Calculated properties

3C-SiC (F-43m), O on C's site, charge +1, 1 unpaired electron, no free-carrier scattering, 1e20 defects/cm³ by PBEsol (partly with r²SCAN force constants) + T-matrix and Boltzmann transport (remark: the same calculation in r2SCAN missed its lab check on dopants that give free carriers; the defect's scattering is probably a little low; leaves out scattering by the defect's spin or reorientation) -> mean inverse phonon lifetime at 2 THz from defect-induced force-constant changes alone 0.31 ns⁻¹, mean inverse phonon lifetime at 3 THz from defect-induced force-constant changes alone 2.2 ns⁻¹, mean inverse phonon lifetime at 4 THz from defect-induced force-constant changes alone 14 ns⁻¹, mean inverse phonon lifetime at 6 THz from defect-induced force-constant changes alone 250 ns⁻¹, mean inverse phonon lifetime at 8 THz from defect-induced force-constant changes alone 56 ns⁻¹, mean inverse phonon lifetime at 12 THz from defect-induced force-constant changes alone 92 ns⁻¹
InP (indium monophosphide), As-on-P substitution, neutral point defects, number density 1·10²⁰ cm⁻³ by r²SCAN + T-matrix and Boltzmann transport (remark: this method missed its lab check) -> mean inverse phonon lifetime at 0.5 THz from defect-induced force-constant changes alone 0.00065 ns⁻¹, mean inverse phonon lifetime at 1 THz from defect-induced force-constant changes alone 0.019 ns⁻¹, mean inverse phonon lifetime at 1.5 THz from defect-induced force-constant changes alone 0.39 ns⁻¹, mean inverse phonon lifetime at 2 THz from defect-induced force-constant changes alone 6.5 ns⁻¹, mean inverse phonon lifetime at 3 THz from defect-induced force-constant changes alone 4.1 ns⁻¹
wurtzite InN (P63mc), Ge on In's site, charge +1, no free-carrier scattering, 1e20 defects/cm³ by PBEsol (partly with r²SCAN force constants) + T-matrix and Boltzmann transport (remark: the same calculation in r2SCAN missed its lab check on dopants that give free carriers; the defect's scattering is probably a little low; the host's gap nearly or wholly closes in this functional) -> mean inverse phonon lifetime at 0.5 THz from defect-induced force-constant changes alone 0.0090 ns⁻¹, mean inverse phonon lifetime at 1 THz from defect-induced force-constant changes alone 0.14 ns⁻¹, mean inverse phonon lifetime at 1.5 THz from defect-induced force-constant changes alone 0.75 ns⁻¹, mean inverse phonon lifetime at 2 THz from defect-induced force-constant changes alone 2.8 ns⁻¹, mean inverse phonon lifetime at 3 THz from defect-induced force-constant changes alone 24 ns⁻¹, mean inverse phonon lifetime at 4 THz from defect-induced force-constant changes alone 32 ns⁻¹
β-Ga2O3 (C2/m), Sb on Ga's site, octahedral Ga site, charge +2, no free-carrier scattering, 1e20 defects/cm³ by r²SCAN + T-matrix and Boltzmann transport (remark: this method missed its lab check on dopants that give free carriers; the defect's scattering is probably a little low; the longest shear waves are probably too slow) -> mean inverse phonon lifetime at 1 THz from defect-induced force-constant changes alone 0.11 ns⁻¹
zincblende boron nitride, H interstitial defect, uncharged, spin moment 1 μB per defect, 1e20 defects per cm³ by r²SCAN + T-matrix and Boltzmann transport (remark: this method missed its lab check; leaves out scattering by the defect's spin or reorientation) -> mean inverse phonon lifetime at 3 THz from defect-induced force-constant changes alone 0.043 ns⁻¹, mean inverse phonon lifetime at 4 THz from defect-induced force-constant changes alone 0.15 ns⁻¹, mean inverse phonon lifetime at 6 THz from defect-induced force-constant changes alone 0.93 ns⁻¹, mean inverse phonon lifetime at 8 THz from defect-induced force-constant changes alone 4.0 ns⁻¹, mean inverse phonon lifetime at 12 THz from defect-induced force-constant changes alone 79 ns⁻¹, mean inverse phonon lifetime at 16 THz from defect-induced force-constant changes alone 77 ns⁻¹
GaAs (gallium monoarsenide), Nb-on-Ga substitution, charge state 0, 2 unpaired spins, defect concentration 1e20 cm⁻³ by PBEsol (partly with r²SCAN force constants) + T-matrix and Boltzmann transport (remark: the same calculation in r2SCAN missed its lab check; leaves out scattering by the defect's spin or reorientation; from a small supercell, whose images affect the defect strongly) -> mean inverse phonon lifetime at 0.5 THz from defect-induced force-constant changes alone 0.045 ns⁻¹, mean inverse phonon lifetime at 1 THz from defect-induced force-constant changes alone 1.0 ns⁻¹, mean inverse phonon lifetime at 1.5 THz from defect-induced force-constant changes alone 11 ns⁻¹, mean inverse phonon lifetime at 2 THz from defect-induced force-constant changes alone 57 ns⁻¹, mean inverse phonon lifetime at 3 THz from defect-induced force-constant changes alone 37 ns⁻¹, mean inverse phonon lifetime at 4 THz from defect-induced force-constant changes alone 3.7 ns⁻¹
C (Fd-3m), interstitial Na, charge +1, no free-carrier scattering, 1e20 defects/cm³ by PBEsol (partly with r²SCAN force constants) + T-matrix and Boltzmann transport (remark: the same calculation in r2SCAN missed its lab check on dopants that give free carriers; from a small supercell, whose images affect the defect strongly) -> mean inverse phonon lifetime at 4 THz from defect-induced force-constant changes alone 1.0 ns⁻¹, mean inverse phonon lifetime at 6 THz from defect-induced force-constant changes alone 5.9 ns⁻¹, mean inverse phonon lifetime at 8 THz from defect-induced force-constant changes alone 22 ns⁻¹, mean inverse phonon lifetime at 12 THz from defect-induced force-constant changes alone 120 ns⁻¹, mean inverse phonon lifetime at 16 THz from defect-induced force-constant changes alone 160 ns⁻¹, mean inverse phonon lifetime at 24 THz from defect-induced force-constant changes alone 280 ns⁻¹
Si (elemental silicon), Cr interstitial defect, defect density 1e20 cm-3, +1 charge state, 5 unpaired spins, electron-phonon scattering not included by r²SCAN + T-matrix and Boltzmann transport (remark: this method missed its lab check on dopants that give free carriers; leaves out scattering by the defect's spin or reorientation) -> mean inverse phonon lifetime at 1 THz from defect-induced force-constant changes alone 0.0025 ns⁻¹, mean inverse phonon lifetime at 1.5 THz from defect-induced force-constant changes alone 0.012 ns⁻¹, mean inverse phonon lifetime at 2 THz from defect-induced force-constant changes alone 0.040 ns⁻¹, mean inverse phonon lifetime at 3 THz from defect-induced force-constant changes alone 0.54 ns⁻¹, mean inverse phonon lifetime at 4 THz from defect-induced force-constant changes alone 13 ns⁻¹, mean inverse phonon lifetime at 6 THz from defect-induced force-constant changes alone 40 ns⁻¹
cubic BAs (F-43m), P on B's site, neutral, 1e20 defects/cm³ by HSE06 (partly with r²SCAN force constants) + T-matrix and Boltzmann transport (remark: the same calculation in r2SCAN missed its lab check; rough, as its electronic state depends on the k-points; the force constants are rough) -> mean inverse phonon lifetime at 1.5 THz from defect-induced force-constant changes alone 12 ns⁻¹, mean inverse phonon lifetime at 2 THz from defect-induced force-constant changes alone 230 ns⁻¹, mean inverse phonon lifetime at 3 THz from defect-induced force-constant changes alone 170 ns⁻¹, mean inverse phonon lifetime at 4 THz from defect-induced force-constant changes alone 75 ns⁻¹, mean inverse phonon lifetime at 6 THz from defect-induced force-constant changes alone 68 ns⁻¹, mean inverse phonon lifetime at 8 THz from defect-induced force-constant changes alone 65 ns⁻¹
GaN (gallium mononitride), Zn interstitial defect, 1×10²⁰ cm⁻³ of defects in the +2 charge state, neglecting phonon-carrier scattering by PBEsol (partly with r²SCAN force constants) + T-matrix and Boltzmann transport (remark: the same calculation in r2SCAN missed its lab check on dopants that give free carriers; the defect's scattering is probably a little low) -> mean inverse phonon lifetime at 1 THz from defect-induced force-constant changes alone 0.077 ns⁻¹, mean inverse phonon lifetime at 1.5 THz from defect-induced force-constant changes alone 0.47 ns⁻¹, mean inverse phonon lifetime at 2 THz from defect-induced force-constant changes alone 1.9 ns⁻¹, mean inverse phonon lifetime at 3 THz from defect-induced force-constant changes alone 22 ns⁻¹, mean inverse phonon lifetime at 4 THz from defect-induced force-constant changes alone 120 ns⁻¹, mean inverse phonon lifetime at 6 THz from defect-induced force-constant changes alone 120 ns⁻¹
cubic indium sesquioxide, Al-on-In substitution, In site with S6 symmetry, charge state +2, free-carrier scattering neglected, defect concentration 1 × 10²⁰ cm⁻³ by HSE06 (partly with r²SCAN force constants) + T-matrix and Boltzmann transport (remark: the same calculation in r2SCAN missed its lab check on dopants that give free carriers; the defect's scattering is probably a little low; rough, as an atom is too loosely held to be harmonic) -> mean inverse phonon lifetime at 0.5 THz from defect-induced force-constant changes alone 4.1 ns⁻¹, mean inverse phonon lifetime at 1 THz from defect-induced force-constant changes alone 320 ns⁻¹, mean inverse phonon lifetime at 1.5 THz from defect-induced force-constant changes alone 40 ns⁻¹, mean inverse phonon lifetime at 2 THz from defect-induced force-constant changes alone 35 ns⁻¹, mean inverse phonon lifetime at 3 THz from defect-induced force-constant changes alone 110 ns⁻¹, mean inverse phonon lifetime at 4 THz from defect-induced force-constant changes alone 110 ns⁻¹
zinc-blende AlAs (F-43m), interstitial Zn, charge +2, no free-carrier scattering, 1e20 defects/cm³ by PBEsol (partly with r²SCAN force constants) + T-matrix and Boltzmann transport (remark: the same calculation in r2SCAN missed its lab check on dopants that give free carriers; the defect's scattering is probably a little low) -> mean inverse phonon lifetime at 0.5 THz from defect-induced force-constant changes alone 0.0021 ns⁻¹, mean inverse phonon lifetime at 1 THz from defect-induced force-constant changes alone 0.061 ns⁻¹, mean inverse phonon lifetime at 1.5 THz from defect-induced force-constant changes alone 0.94 ns⁻¹, mean inverse phonon lifetime at 2 THz from defect-induced force-constant changes alone 29 ns⁻¹, mean inverse phonon lifetime at 3 THz from defect-induced force-constant changes alone 56 ns⁻¹, mean inverse phonon lifetime at 4 THz from defect-induced force-constant changes alone 82 ns⁻¹
ZnO (zinc monoxide), As-on-Zn substitution, 1×10²⁰ cm⁻³ of defects in the +1 charge state, neglecting phonon-carrier scattering by r²SCAN + T-matrix and Boltzmann transport (remark: this method missed its lab check on dopants that give free carriers; the defect's scattering is probably a little low; the longest shear waves are probably too slow) -> mean inverse phonon lifetime at 0.5 THz from defect-induced force-constant changes alone 0.25 ns⁻¹, mean inverse phonon lifetime at 1 THz from defect-induced force-constant changes alone 3.6 ns⁻¹
Ge (germanium), Na interstitial defect, 1×10²⁰ cm⁻³ of defects in the +1 charge state, neglecting phonon-carrier scattering by r²SCAN + T-matrix and Boltzmann transport (remark: this method missed its lab check on dopants that give free carriers) -> mean inverse phonon lifetime at 0.5 THz from defect-induced force-constant changes alone 0.0057 ns⁻¹, mean inverse phonon lifetime at 1 THz from defect-induced force-constant changes alone 0.11 ns⁻¹, mean inverse phonon lifetime at 1.5 THz from defect-induced force-constant changes alone 0.80 ns⁻¹, mean inverse phonon lifetime at 2 THz from defect-induced force-constant changes alone 14 ns⁻¹, mean inverse phonon lifetime at 3 THz from defect-induced force-constant changes alone 65 ns⁻¹, mean inverse phonon lifetime at 4 THz from defect-induced force-constant changes alone 34 ns⁻¹
zinc-blende GeSi (F-43m), N on Ge's site, ordered model, neutral, 1 unpaired electron, N relaxed off the site, 1e20 defects/cm³ by PBEsol (partly with r²SCAN force constants) + T-matrix and Boltzmann transport (remark: the same calculation in r2SCAN missed its lab check; leaves out scattering by the defect's spin or reorientation; from a small supercell, whose images affect the defect strongly; the real, disordered material conducts heat much less well) -> mean inverse phonon lifetime at 0.5 THz from defect-induced force-constant changes alone 0.049 ns⁻¹, mean inverse phonon lifetime at 1 THz from defect-induced force-constant changes alone 0.96 ns⁻¹, mean inverse phonon lifetime at 1.5 THz from defect-induced force-constant changes alone 8.2 ns⁻¹, mean inverse phonon lifetime at 2 THz from defect-induced force-constant changes alone 69 ns⁻¹, mean inverse phonon lifetime at 3 THz from defect-induced force-constant changes alone 91 ns⁻¹, mean inverse phonon lifetime at 4 THz from defect-induced force-constant changes alone 83 ns⁻¹
ZnInGaO4 (IGZO) (No. 160), H-on-O substitution, 1 × 10²⁰ cm⁻³ defects of charge +1 on oxygen sites surrounded by 1 Ga and 3 Zn, ordered structural model, phonon scattering by carriers ignored by PBEsol (partly with r²SCAN force constants) + T-matrix and Boltzmann transport (remark: the same calculation in r2SCAN missed its lab check on dopants that give free carriers; the defect's scattering is probably a little low; the real, disordered material conducts heat much less well) -> mean inverse phonon lifetime at 0.5 THz from defect-induced force-constant changes alone 0.012 ns⁻¹, mean inverse phonon lifetime at 1 THz from defect-induced force-constant changes alone 0.21 ns⁻¹, mean inverse phonon lifetime at 1.5 THz from defect-induced force-constant changes alone 1.6 ns⁻¹, mean inverse phonon lifetime at 2 THz from defect-induced force-constant changes alone 20 ns⁻¹, mean inverse phonon lifetime at 3 THz from defect-induced force-constant changes alone 71 ns⁻¹, mean inverse phonon lifetime at 4 THz from defect-induced force-constant changes alone 50 ns⁻¹
GaP (gallium monophosphide), Y-on-Ga substitution, neutral point defects, number density 1·10²⁰ cm⁻³ by PBEsol (partly with r²SCAN force constants) + T-matrix and Boltzmann transport (remark: the same calculation in r2SCAN missed its lab check; from a small supercell, whose images affect the defect strongly) -> mean inverse phonon lifetime at 0.5 THz from defect-induced force-constant changes alone 0.083 ns⁻¹, mean inverse phonon lifetime at 1 THz from defect-induced force-constant changes alone 1.9 ns⁻¹, mean inverse phonon lifetime at 1.5 THz from defect-induced force-constant changes alone 36 ns⁻¹, mean inverse phonon lifetime at 2 THz from defect-induced force-constant changes alone 140 ns⁻¹, mean inverse phonon lifetime at 3 THz from defect-induced force-constant changes alone 62 ns⁻¹
AlN (aluminium nitride), Na-on-Al substitution, 1×10²⁰ cm⁻³ of defects in the -2 charge state, neglecting phonon-carrier scattering by r²SCAN + T-matrix and Boltzmann transport (remark: this method missed its lab check on dopants that give free carriers; the defect's scattering is probably a little low) -> mean inverse phonon lifetime at 2 THz from defect-induced force-constant changes alone 0.51 ns⁻¹, mean inverse phonon lifetime at 3 THz from defect-induced force-constant changes alone 3.0 ns⁻¹, mean inverse phonon lifetime at 4 THz from defect-induced force-constant changes alone 15 ns⁻¹, mean inverse phonon lifetime at 6 THz from defect-induced force-constant changes alone 190 ns⁻¹, mean inverse phonon lifetime at 8 THz from defect-induced force-constant changes alone 120 ns⁻¹, mean inverse phonon lifetime at 12 THz from defect-induced force-constant changes alone 110 ns⁻¹
c-boron monophosphide, Cu interstitial defect, 1×10²⁰ cm⁻³ of defects in the +1 charge state, neglecting phonon-carrier scattering by r²SCAN + T-matrix and Boltzmann transport (remark: this method missed its lab check on dopants that give free carriers) -> mean inverse phonon lifetime at 1.5 THz from defect-induced force-constant changes alone 0.038 ns⁻¹, mean inverse phonon lifetime at 2 THz from defect-induced force-constant changes alone 0.12 ns⁻¹, mean inverse phonon lifetime at 3 THz from defect-induced force-constant changes alone 0.70 ns⁻¹, mean inverse phonon lifetime at 4 THz from defect-induced force-constant changes alone 2.6 ns⁻¹, mean inverse phonon lifetime at 6 THz from defect-induced force-constant changes alone 22 ns⁻¹, mean inverse phonon lifetime at 8 THz from defect-induced force-constant changes alone 48 ns⁻¹
MgO (magnesium monoxide), H interstitial defect, 1×10²⁰ cm⁻³ of defects in the +1 charge state, neglecting phonon-carrier scattering by HSE06 (partly with r²SCAN force constants) + T-matrix and Boltzmann transport (remark: the same calculation in r2SCAN missed its lab check on dopants that give free carriers; the defect's scattering is probably a little low) -> mean inverse phonon lifetime at 2 THz from defect-induced force-constant changes alone 1.5 ns⁻¹, mean inverse phonon lifetime at 3 THz from defect-induced force-constant changes alone 8.9 ns⁻¹, mean inverse phonon lifetime at 4 THz from defect-induced force-constant changes alone 33 ns⁻¹, mean inverse phonon lifetime at 6 THz from defect-induced force-constant changes alone 110 ns⁻¹, mean inverse phonon lifetime at 8 THz from defect-induced force-constant changes alone 91 ns⁻¹, mean inverse phonon lifetime at 12 THz from defect-induced force-constant changes alone 120 ns⁻¹
cassiterite (tin(IV) oxide), Ta-on-Sn substitution, 1×10²⁰ cm⁻³ of defects in the +1 charge state, neglecting phonon-carrier scattering by PBEsol (partly with r²SCAN force constants) + T-matrix and Boltzmann transport (remark: the same calculation in r2SCAN missed its lab check on dopants that give free carriers; the defect's scattering is probably a little low) -> mean inverse phonon lifetime at 1.5 THz from defect-induced force-constant changes alone 0.33 ns⁻¹, mean inverse phonon lifetime at 2 THz from defect-induced force-constant changes alone 2.5 ns⁻¹, mean inverse phonon lifetime at 3 THz from defect-induced force-constant changes alone 34 ns⁻¹, mean inverse phonon lifetime at 4 THz from defect-induced force-constant changes alone 22 ns⁻¹, mean inverse phonon lifetime at 6 THz from defect-induced force-constant changes alone 27 ns⁻¹, mean inverse phonon lifetime at 8 THz from defect-induced force-constant changes alone 79 ns⁻¹
β-Si3N4 (P63/m), As on Si's site, charge +1, no free-carrier scattering, 1e20 defects/cm³ by HSE06 (partly with r²SCAN force constants) + T-matrix and Boltzmann transport (remark: the same calculation in r2SCAN missed its lab check on dopants that give free carriers; the defect's scattering is probably a little low; this method makes the pure crystal's conductivity far too high) -> mean inverse phonon lifetime at 2 THz from defect-induced force-constant changes alone 0.020 ns⁻¹, mean inverse phonon lifetime at 3 THz from defect-induced force-constant changes alone 0.34 ns⁻¹, mean inverse phonon lifetime at 4 THz from defect-induced force-constant changes alone 0.36 ns⁻¹, mean inverse phonon lifetime at 6 THz from defect-induced force-constant changes alone 1.4 ns⁻¹, mean inverse phonon lifetime at 8 THz from defect-induced force-constant changes alone 8.6 ns⁻¹, mean inverse phonon lifetime at 12 THz from defect-induced force-constant changes alone 32 ns⁻¹
wurtzite beryllium monoxide (No. 186), Ge-on-Be substitution, neutral point defects, number density 1·10²⁰ cm⁻³ by HSE06 (partly with r²SCAN force constants) + T-matrix and Boltzmann transport (remark: the same calculation in r2SCAN missed its lab check) -> mean inverse phonon lifetime at 3 THz from defect-induced force-constant changes alone 16 ns⁻¹, mean inverse phonon lifetime at 4 THz from defect-induced force-constant changes alone 210 ns⁻¹, mean inverse phonon lifetime at 6 THz from defect-induced force-constant changes alone 180 ns⁻¹, mean inverse phonon lifetime at 8 THz from defect-induced force-constant changes alone 110 ns⁻¹, mean inverse phonon lifetime at 12 THz from defect-induced force-constant changes alone 120 ns⁻¹, mean inverse phonon lifetime at 16 THz from defect-induced force-constant changes alone 160 ns⁻¹